* Sc4InN5 (scandium indium nitride) (space group C2/m, #12): HSEsol calculated bandgap energy 1.72 eV